First-principles data

CuZr2 (C2/m) was studied in hybrid DFT (HSE06), where its theoretical electronic band gap equals 0.00 eV. When CuZr2 (I4/mmm) is measured, the band gap is 0 eV (a metal, no gap).